First-principles data

Within HSE06, ordered Na₀.₅Li₀.₅AsSe₂ (Cm) (-2% uniaxial strain along [010]) is found to have a calculated bandgap energy of 0.85 eV.
ordered Mg₀.₂₅Cd₀.₅Hg₀.₂₅Te (Cm) (+1.2% uniaxial strain along [001]) was studied in WC, where its orientationally averaged effective hole mass (harmonic average) equals 0.168 mₑ, its elastic strain energy equals 0.533 meV per atom and its uniaxial tensile stress (negative in compression) equals 0.417 GPa.